## C15 HfW$_2$
r2SCAN results
remark: −1.36 eV on another face
NH$_3$ adsorption energy using the regularized-restored SCAN (r²SCAN) functional: -1.56 eV